When the reaction O-[C6H15Si]* + HfCl4 → O-HfCl3* + [C6H15Si]Cl at a full inhibitor layer of butyl(dimethylamino)dimethylsilane (bound by SiMe2(nBu)(NMe2) + H* → SiC6H15* + C2H7N; 2.1 per nm²), less one molecule per cell, on a-SiO2 with an OH site density of 4.1 sites/nm² (1.45 nm² periodic slab, gas held at 10 Pa) is calculated with transition-state theory on HSE06-D3(BJ)//r2SCAN+rVV10 (remark: not checked against measurements; one patch of a glass that a learned potential made; the slab has a lower form; with estimated vibrations), the common logarithm of the net per-site reaction rate in s⁻¹ at 150 °C, competition from other reactions ignored is -6.6, the common logarithm of the net per-site reaction rate in s⁻¹ at 250 °C, competition from other reactions ignored is -5.4 and the common logarithm of the net per-site reaction rate in s⁻¹ at 350 °C, competition from other reactions ignored is -4.7.